| Compound | Space group | Case | Functional | Remark | Result |
|---|---|---|---|---|---|
| amorphous In-Ga oxide (In:Ga = 1:5) | - | O atom (neighbours Ga at 1.82 Å (which has 4 O), Ga at 1.97 Å (4 O), In at 2.10 Å (5 O); 2.28 Å from the defect) at an O vacancy (charge +2; the missing O was bonded to 1 In and 2 Ga; nearest metals Ga at 2.2 Å, In at 2.3 Å, Ga at 2.7 Å, Ga at 2.9 Å and Ga at 3.3 Å) | r²SCAN with a full core hole | such values missed their lab check; a learned potential made the glass | oxygen K-edge absorption threshold shift ΔE relative to the same atom in the absence of the defect -0.26 eV; shift in the center of gravity of the O K-edge absorption relative to the same atom without the defect -0.21 eV |
| the reactant complex of the gas-phase oxidative addition Ir(acac)(CO) + PH3 → IrH(acac)(PH2)(CO) | - | singlet; acac: acetylacetonate | r²SCAN-D4//ωB97X-D3(BJ) | not checked against measurements | ΔH(298 K) relative to separated reactants -255.6 kJ mol⁻¹ |
| MgZnO2 (Pmc2₁) with Sn replacing 3.12% of the Zn atoms, a dopant density of 6.6×10²⁰ cm⁻³ | - | ordered alloy supercell, periodic charge-neutral doping, pristine r2SCAN lattice constants, SOC not included | TASK on r²SCAN geometries | not checked against measurements; one dopant per cell can't show mixed charge states | free carriers per dopant in the host bands 0.00 |
| Co | P63/mmc | in tension along [10-11], other stresses relaxed | DFT (PBEsol) | - | magnetic moment per 2-atom cell at 8.1% tensile strain 3.22 μ_B; magnetic moment per 2-atom cell at 8.8% tensile strain 3.23 μ_B; magnetic moment per 2-atom cell at 10% tensile strain 3.23 μ_B |
| monoclinic hafnia | #14 | La_{Hf}-Cu_{i} complex, total magnetic moment 1 μB for q = -1 and 0 μB for q = -2 | hybrid DFT (HSE06) | one charge is never the lowest (negative U); such energies were too low in their lab check | vertical photoionization energy for electron emission from charge state -2 1.90 eV |
| SiO2(0001) (α-quartz, 9.7 geminal SiOH/nm²) | - | etch step (*O)SiF3 + SF4(g) → *OSF3 + SiF4(g) (SF4 breaking the last Si-O back bond; once the site has reacted with 1 HF), cell area 1.44 nm² | r²SCAN+rVV10 | - | newly formed O–S bond distance in the product state 1.70 Å |
| near-interfacial Hf atom occupying one Si site in a stack of SiO2 on the polar planes of 4H-SiC | - | 2.5 Å into the amorphous SiO2 from interface 2, the C face, (000-1), of 4H-SiC against SiO2, at a site bonded to 1 C + 3 O | hybrid DFT (HSE06) | one site in one model; a metastable level; includes a wider rearrangement of the stack; its rebonding leaves an atom further out short of a bond; this method missed its lab check | E_opt(+1 → 0) above E_V of 4H-SiC 2.31 eV; Franck-Condon shift in the final state of the +1 → 0 charge transition 0.63 eV; mass-weighted atomic displacement on charge capture or emission, ΔQ (+1/0) 1.8 amu^½ Å |
| wurtzite ZnO | P63mc | Ru on Zn's site, charge 0, spin 2, about Cs symmetry, nucleus: Ru with 4 O at 2.08 to 2.21 Å, part of the defect and with the most spin | r²SCAN on HSE06 geometries | transition-metal guests' couplings missed their lab check; the orbital term is left out, and may be large | ¹⁰¹Ru isotropic hyperfine constant 82.7 MHz; ¹⁰¹Ru anisotropic hyperfine constant b (A∥ = a + 2b) -8.90 MHz |
| MoOCl4 precursor or reactant on an unpassivated monoclinic ZrO2(-111) surface | - | 0.75 intact molecules per nm² | r²SCAN+rVV10 | partly dissociated, with a bond stretched by over 18% | energy cost of deforming the surface to its adsorbed geometry 2.09 eV; E(adsorbate in adsorbed geometry) − E(relaxed free adsorbate) 2.65 eV; interaction energy between the deformed adsorbate and the deformed surface -7.78 eV; non-local van der Waals contribution to the adsorption energy -0.57 eV; change in zero-point vibrational energy on adsorption 0.03 eV; highest harmonic wavenumber of the adsorbate 1017 cm⁻¹ |
| Al(C2H5)2I adsorbed on an aluminum-terminated γ-TiAl(110) slab | - | - | r²SCAN+rVV10//rev-vdW-DF2 | the same calculation in rev-vdW-DF2 missed its lab check on binding energies; some starts fell apart, so it may be short-lived; the slab's lower magnetic state isn't used | ΔG_ads (harmonic approximation, 200 °C, 10 Pa) -0.23 eV; ΔG_ads (harmonic approximation, 300 °C, 10 Pa) 0.06 eV; ΔG_ads (harmonic approximation, 400 °C, 10 Pa) 0.34 eV |
| AlCl3 adsorbate on RuAl(100) (Al termination) precovered with acetylacetonate at 2.5 nm⁻² | - | 1.61 nm² cell, acac: acetylacetonate | rev-vdW-DF2 | this method missed its lab check on clean surfaces | binding energy to the surface (negative if bound) -2.76 eV |
| ZrSSe-on-SnS2 heterobilayer at a fractional upper-layer shift of 1/6 of the long unit-cell diagonal from the AbC CaB registry, ZrSSe ordered S-Zr-Se bottom to top | - | lateral sites named A, B, C from below, anions in upper case, cations in lower case, layers strained to a common in-plane lattice, AbC AbC at 1/3 | r²SCAN+rVV10 | not checked against measurements | E − E(AbC AbC) 48.92 meV per unit cell; vertical distance between the nearest atomic planes of adjacent layers 3.382 Å; electrostatic potential jump from the vacuum below to the vacuum above -106.6 mV |
| cubic scandia | #206 | K_{Sc}, Wyckoff 8a site, 6-fold coordinated by O, mean neighbour distance 2.12 Å | DD-RSH-CAM | a charge may not be stable | luminescence band width at 300 K for capture of an electron by the defect with charge -1 0.76 eV |
| reaction Al(CH3CH(CH2)CH3)2* + ZrCpCl3* → Al(CH3CH(CH2)CH3)2Cl* + ZrCpCl2* on Al-terminated D023-ZrAl3(110) | - | - | optB88-vdW//rev-vdW-DF2 | the same calculation in rev-vdW-DF2 missed its lab check; only an estimate, as no saddle converged | E_a relative to separately adsorbed reactants 0.31 eV |
| H-terminated Si(100)-(2×1) (one H per dimer atom) | - | band of the C-C stretch of CH3 bonded to C (mixed with the rock of CH3 bonded to C; the 2nd highest in wavenumber of 3 such; one mode per cell) at the reacting site after the step Si-H* + Mo(NtBu)2(NMe2)2 → Si-Mo(NtBu)2(NMe2)* + HNMe2, 1.2 nm² surface cell | rev-vdW-DF2 | the product may have lower forms | harm. freq. 895 cm⁻¹ |
| NO on EtCp-precovered Rh(111) (1.9 EtCp/nm²) | - | supercell area of 1.57 nm² | RPBE//rev-vdW-DF2 | the same calculation in rev-vdW-DF2 missed its lab check on clean surfaces; the clean surface's cell may differ in width | ΔΔE_ads vs. clean surface (positive = weaker binding) 0.01 eV |
| gas-phase reaction WCl5(NCMe) → WCl5 + MeCN | - | NCMe: acetonitrile | a collision-limit estimate on ωB97M(2)//PBE0-D3(BJ) | not checked against measurements; spin-orbit coupling is treated only roughly | log10 of an upper bound on the high-pressure rate constant in s⁻¹ at 200 °C 8.7; log10 of an upper bound on the high-pressure rate constant in s⁻¹ at 300 °C 10.2; log10 of an upper bound on the high-pressure rate constant in s⁻¹ at 400 °C 11.2 |
| amorphous In-Ga-Zn-O (In:Ga:Zn = 3:1:1) | - | O atom (bonded to 1 In, 1 Ga and 2 Zn; 2.57 Å from the defect) at an O vacancy holding two H (charge +2; as one H on metal and a hydroxyl; the missing O was bonded to 2 In and 1 Ga; nearest metals Ga at 1.7 Å, In at 2.3 Å, In at 2.9 Å, In at 3.3 Å and Zn at 3.4 Å) | HSE06 on r²SCAN geometries | such values missed their lab check; a learned potential made the glass; includes a lasting rearrangement of the glass; the sign means little, as η is near 1 | ¹⁷O NMR quadrupolar coupling parameter C_Q 2.63 MHz |
| amorphous In2O3 (a-In2O3) | - | O atom (neighbours In at 2.04 Å (which has 4 O), In at 2.10 Å (5 O), In at 2.10 Å (6 O); 2.86 Å from the defect) at an O vacancy holding one H (charge +1; as H on metal; the missing O was bonded to 4 In; nearest metals In at 2.0 Å, In at 2.3 Å, In at 2.4 Å, In at 2.8 Å and In at 4.0 Å) | DFT (r2SCAN) | not checked against measurements; a learned potential made the glass; without the cell's charged background, about 0.2 eV higher per unit of positive charge; with the core hole its sign may differ | O 1s binding energy shift in the initial-state approximation, relative to the O mean in the pristine film -0.04 eV; O 1s binding energy shift without final-state effects, relative to the same atom in the absence of the defect 0.45 eV |
| CdS | P63mc | wurtzite structure, in shear on (0001) along [1-100], other stresses relaxed | RPBE | the same calculation in r2SCAN missed its lab check | ideal shear strength τ_max (first peak of true stress vs. strain) 3.23 GPa |
| (0001) surface of β-Si3N4 covered with 6.0 F/nm² and 6.0 NH/nm² | - | reaction Si* + F* + SiBr4(g) → SiBr* + SiFBr3(g) at a top Si atom (originally bonded to 3 N and 1 F), 1.50 nm² supercell | HSE06-D3(BJ)//r²SCAN+rVV10 | not checked against measurements | ΔE_rxn for the ligand-uptake step 0.10 eV |
| 2H-WS2 (space group P63/mmc) with Ru replacing 4.17% of the W atoms (7.7×10²⁰ cm⁻³) | - | no SOC, bulk layered, periodic neutral dopants at the undoped r2SCAN+rVV10 lattice constants, mm2 site | LAK on r²SCAN+rVV10 geometries | not checked against measurements; another form is close in energy, and other methods may prefer it | energy shift on doping of the lowest component of the split conduction band minimum -0.387 eV; spectral weight carried by the lowest level arising from the conduction-band-edge splitting 10 %; energy of the second-lowest split conduction-band-edge level in the doped crystal relative to the undoped edge -0.211 eV; unfolded spectral weight of the second-lowest component of the split conduction band minimum 10 %; doping-induced shift of the third-lowest CBM sublevel -0.022 eV; spectral weight of the third-lowest split conduction-band-edge level 36 % |
| amorphous Ga2O3 (a-Ga2O3) | - | O atom (bonded to 3 Ga; 2.64 Å from the defect) at an O vacancy holding one H (charge +1; as H on metal; the missing O was bonded to 3 Ga; nearest metals Ga at 1.9 Å, Ga at 2.0 Å, Ga at 2.4 Å, Ga at 2.8 Å and Ga at 3.6 Å) | HSE06 on r²SCAN geometries | such values missed their lab check; a learned potential made the glass | ¹⁷O NMR quadrupolar coupling parameter C_Q 6.13 MHz |
| bare Ta(110) | - | surface Ta atom (bonded to 10 Ta, and to 3 O of the adsorbate; 0.3 Å above the adsorbate-free surface's top heavy atom) beside reacted RuO4 (split into ORu (on Ta) and 3 × O (on Ta)), coverage 0.81 per nm² | r²SCAN ΔSCF on r²SCAN+rVV10 geometries | its lab check passed, but had no case like this; other products may be lower | Ta 4f7/2 core-level binding energy relative to E_F (calibrated against one experimental peak) 23.40 eV; ΔE_B(Ta 4f7/2) relative to the substrate line 1.83 eV; initial-state contribution to the substrate-referenced tantalum 4f7/2 binding-energy shift 1.88 eV; final-state (screening) contribution to the Ta 4f7/2 binding energy shift from the substrate line -0.05 eV |
| the reaction AlH(CH3)2* → AlH(CH3)* + CH3* on Al/Co-terminated CoAl(110) precovered with 14.3 Al per nm² | - | 0.91 nm² cell | harmonic transition-state theory on RPBE//rev-vdW-DF2 | - | log₁₀(k_−1/s⁻¹), reverse step, per site with θ = 1 for each reacting adsorbate, T = 300 °C 5.8; common logarithm of the reaction probability per molecule striking the surface from the gas at 300 °C 0.0 |
| β-ZrF4(100) with one added ZrF4 unit | - | reaction Zr* + 4 F* + 2 SiBr4(g) → ZrF2Br2(g) + 2 SiFBr3(g) at the added Zr atom (originally bonded to 6 F), 1.54 nm² supercell | rev-vdW-DF2//r²SCAN+rVV10 | r2SCAN+rVV10 missed its lab check on which materials etch | overall reaction energy, normalised to the number of atoms removed 0.83 eV |
| non-crystalline TiSi2O6 | - | reaction Si-O + H2O → Si-OH + H-O of one molecule with one Si-O bond, attack at the Si of one SiO4 unit, 1.61 Å bond taken as typical, leaving O shared by 2 Si with a bridging angle of 155° | r²SCAN+rVV10 | this method missed its lab check on reaction energies; a learned potential made the glass; other bonds change too; the search is unsure in glasses with a metal | ΔE_rxn (vs. free molecule + empty glass, negative = favourable) -0.19 eV |
| V_O near the interface of orthorhombic HfO2 with its (100) face on amorphous SiO2 | - | z = 1.9 Å into a-SiO2 (z = 0 at interface 1), bonding neighbors: 2 Si | TASK | one site in one model; the defect moves or rebonds away from this site; not converged with the cell's size; the same calculation in HSE06 missed its lab check | Fermi energy, from the orthorhombic HfO2 VBM, at which charge states +2 and 0 are equally stable 1.92 eV |
| the gas-phase dissociation TaO(OH)(OtBu)2⁻ (in loosely held pieces) → TaO(OH)(OtBu) + OtBu⁻ | - | - | ωB97M-V//ωB97X-D3(BJ) | not checked against measurements; the ion is at best metastable | dissociation energy D_0 3.34 eV |
| non-crystalline Nb2O5 | - | one H2O molecule, single-cell bottleneck, center-to-nearest-atom distance 2.38 Å in the pristine glass, closest approach 1.65 Å between H and O | transition-state theory on r²SCAN+rVV10 | not checked against measurements; a learned potential made the glass; bonds of the glass change; for the intact gas, which may also react with the glass; a lower path may be missing; uncertain by an order of magnitude or more; a real film may be far more permeable | cell-specific log10 permeability (mol/(m s Pa), dilute gas, T = 200 °C) -12.2; cell-specific log10 permeability (mol/(m s Pa), dilute gas, T = 400 °C) -13.2 |
| the gas-phase protolysis MoO2I2 + CH3CH(CH3)OH → MoO2(CH3CH(CH3)O)I + HI | - | - | ωB97X-D3(BJ) | - | Mo-O bond length in the first product (bond formed by the reaction) 1.84 Å; Mayer's bond order for the new molybdenum-oxygen bond in the first-listed product 0.97; Hirshfeld partial charge on the Mo atom of the first product 0.86 e; distance between the newly bonded H and I atoms in the second product 1.61 Å; Mayer bond order (MBO) of the newly formed H–I bond in the second product 0.99 |
| the gas-phase protolysis Si(CH3)3(N(CH3)2) + CH3CH2OH → Si(CH3)3(OCH2CH3) + HN(CH3)2 | - | - | CCSD(T)//ωB97X-D3(BJ) | - | enthalpy of reaction at 298 K -50.5 kJ mol⁻¹ |